## perovskite NiTlO₃
r²SCAN+U results
magnetic moment: 0.20 μ_B/atom